Calculated properties

Crystal; Space group; Case; Functional; Remark; Result
CsAu2F3; Immm, No. 71; on the lattice of CsAg2F3; r²SCAN; -; lowest optical phonon at the zone centre (negative if imaginary) -58.51 cm⁻¹
LaRh2B2O; I4/mmm; +3% shear strain between [110] and [001]; PET-MAD-S 1.6 (machine-learned potential); without LO-TO splitting; highest zone-center phonon 668 cm⁻¹
ScInS2; R3m, No. 160; -3.6% biaxial strain in the (0001) plane; PET-OMAD-S (machine-learned potential); -; volume 20.4 Å³ per atom
CaPtGeH; P4/nmm, No. 129; -; PBEsol; without LO-TO splitting; highest zone-center phonon 917 cm⁻¹
SrZn2Ag3; P6/mmm; -; HSEsol; -; density of states within about 0.2 eV of the Fermi level 0.272 states/eV per atom
Nb4MoN5; Amm2, No. 38; -; MACE-MPA-0 (machine-learned potential); without LO-TO splitting; highest zone-center phonon 557 cm⁻¹
MgYAuGa; F-43m, No. 216; +1% uniaxial strain along [110]; LDA; doubtful; "density of states within about 0.2 eV of the Fermi level 0.327 states/eV per atom; mean Fermi velocity 8.354 10⁵ m/s"
Pt5Cd; P4/mmm, No. 123; -; PBEsol; -; "density of states within about 0.2 eV of the Fermi level 1.282 states/eV per atom; shear modulus (Hill average) 62.22 GPa; Young's modulus (Hill average) 171.8 GPa; elastic constant C11 349.8 GPa; elastic constant C12 159.8 GPa; elastic constant C13 208.4 GPa"
Mg2Sc2N2SO; I4/mmm, No. 139; -; OFR2; -; volume 12.2 Å³ per atom
LiCa2NS; P4/mmm, No. 123; -; LAK; -; electron effective mass 0.42 electron masses
MnFe7; Fm-3m, No. 225; -; r²SCAN; -; volume 12.5 Å³ per atom
ordered In0.8Al0.2P0.2As0.8; R3m, No. 160; -1% uniaxial strain along [11-20]; PET-OMat-S (machine-learned potential); without LO-TO splitting; highest zone-center phonon 342 cm⁻¹
Fr3TeS; P-6, No. 174; -; PET-MAD-S 1.6 (machine-learned potential); -; volume 46.5 Å³ per atom
MgV2O2F8; C2/m, No. 12; -; SCAN+rVV10; doubtful; hole mass (harmonic mean over directions) 6.974 m_e
TiIn4N5; I-4m2, No. 119; -; PBEsol; -; volume 14.8 Å³ per atom
ordered Sn0.4Ge0.6Se0.4Te0.6; R3m, No. 160; -; optB88-vdW; -; theoretical smallest direct gap 0.568 eV